Computed values

We ran HSE06 at r²SCAN's lattice on a vacancy of As next to interstitial H in zinc-blende AlAs in F-43m (charge -1, Cs symmetry) and found that its bond length H-Al (the shortest at the defect, 64-site cell, one k-point) is 1.633 Å.